Simulation summary

Compound; Space group; System; Method; Remark; Result
YP3O9 (yttrium metaphosphate); Cc; valence-band holes; r2SCAN + spin-orbit coupling; The holes are so heavy that they may hop rather than move in bands, which the calculation assumes; "Seebeck coefficient at 600 K (doping 1e+18 per cm³) 784 μV/K; Seebeck coefficient at 600 K (doping 1e+19 per cm³) 586 μV/K; Seebeck coefficient at 600 K (doping 1e+20 per cm³) 387 μV/K; Seebeck coefficient at 600 K (doping 1e+21 per cm³) 186 μV/K"
KAgF4 (potassium tetrafluoroargentate(III)); I4/mcm; n-type conduction; r2SCAN + spin-orbit coupling; The electrons are so heavy that they may hop rather than move in bands, which the calculation assumes; "highest power factor over relaxation time (300 K) 10 ×10¹⁰ W/(m K² s); highest power factor over relaxation time (600 K) 8.8 ×10¹⁰ W/(m K² s); highest power factor over relaxation time (900 K) 6.7 ×10¹⁰ W/(m K² s)"
Sr2CeO4 (distrontium cerate); Pbam; -; r2SCAN; -; "rms displacement at 298 K (O, a) 0.087 Å; rms displacement at 298 K (O, b) 0.094 Å; rms displacement at 298 K (O, c) 0.086 Å"
Y2(SO4)3 (yttrium sulfate); R-3c; valence-band holes; HSE06 + spin-orbit coupling; The holes are so heavy that they may hop rather than move in bands, which the calculation assumes; "Seebeck coefficient at 900 K (doping 1e+18 per cm³) 860 μV/K; Seebeck coefficient at 900 K (doping 1e+19 per cm³) 661 μV/K; Seebeck coefficient at 900 K (doping 1e+20 per cm³) 463 μV/K; Seebeck coefficient at 900 K (doping 1e+21 per cm³) 266 μV/K"